Calculated properties

DFT (r2SCAN) gives ZrAu₂(110) surface (I4/mmm) (slab thickness = 7.5 Å) a work function of 4.40 eV.

DFT (PBEsol) predicts that the (001) surface of Pt7Ag5 (C2/m) (13.7 Å film) has a work function of 5.45 eV.